Computed values

We ran r2SCAN+rVV10 on a surface O atom (bonded to H and Zn, and to Hf of the adsorbate; donating an H bond to O; 0.5 Å above the adsorbate-free surface's top heavy atom; one of 2 alike) beside intact adsorbed Hf(NMe2)4 on hydroxylated wz-ZnO(0001) (5.6 μ-OH nm⁻²) (at a coverage of 0.92/nm²) (remark: the slab has an unscreened polarization field; a bond of the surface opens) and found that its oxygen–hydrogen bond length is 0.97 angstrom, its oxygen–zinc bond length is 2.01 angstrom, its substrate–adsorbate bond distance d(O–Hf) is 2.21 angstrom and its H···O distance as donor D in D–H···O is 2.16 angstrom.
When a surface O atom (bonded to H and Hf, and to Hf of the adsorbate; accepting an H bond from O, donating an H bond to O; 2.5 Å below the adsorbate-free surface's top heavy atom; one of 2 alike) beside the adsorbed product of the step O-H* + O-Hf(NMe2)3* → (O)2Hf(NMe2)2* + HNMe2 (earlier: Hf(NMe2)4 binds at O-H and loses NMe2 as HNMe2) on OH-terminated amorphous HfO2 (6.7 OH nm⁻²) (at a coverage of 0.84/nm²) is calculated with r2SCAN+rVV10 (remark: one small patch, and a learned potential made the glass; the product may have lower forms), the oxygen–hydrogen bond length is 0.97 angstrom, the oxygen–hafnium bond length is 2.35 angstrom, the substrate–adsorbate bond distance d(O–Hf) is 2.13 angstrom, the H-bond distance as acceptor, measured to the H on the donor O is 1.64 angstrom and the H···O distance as donor D in D–H···O is 2.14 angstrom.
When an O atom (in C12H29O4Zr; bonded to H, C and Zr; donating an H bond to O) of reacted Zr(OiPr)4 (turned into C12H29O4Zr (with H from the slab, on O)) on (101) face of alpha-cristobalite SiO2 carrying 4.9 hydroxyls per square nanometre as single silanols (at a coverage of 0.61/nm²) is calculated with r2SCAN+rVV10 (remark: other products may be lower), the oxygen–hydrogen bond length is 0.97 angstrom, the oxygen–carbon bond length is 1.46 angstrom, the oxygen–zirconium bond length is 2.34 angstrom, the H···O distance as donor D in D–H···O is 1.94 angstrom and the vertical position with respect to the top non-H surface atom prior to adsorption is 1.0 angstrom.